First-principles data

## Rh2EuH4 (No. 88)
DFT (r2SCAN) results
shear modulus: 23 GPa
Young's modulus: 65 GPa